Formula; Method; Remark; Result
N diffusion in bulk hcp Ru; r2SCAN; this method missed its lab check; activation energy of diffusion, Ea, with any defect formation energy included 1.01 eV
Ag self-diffusion along the Σ5 (210)[001] symmetric tilt grain boundary in fcc Ag; r2SCAN; this method missed its lab check; Q along [001] (formation + migration) 0.53 eV
Zn diffusion along the Σ5 (310)[001] symmetric tilt grain boundary in fcc Cu; RPBE; "the same calculation in r2SCAN missed its lab check; may depend on the cell's width"; "Q along [13̄0] (formation + migration) 0.96 eV; activation energy in the easiest direction minus the bulk value -0.92 eV; Ea,gb(min) − Ea,bulk + ΔE_seg -1.09 eV"
Ti self-diffusion in bulk hcp Ti; RPBE; the same calculation in r2SCAN missed its lab check; activation energy of diffusion, Ea, with any defect formation energy included 2.68 eV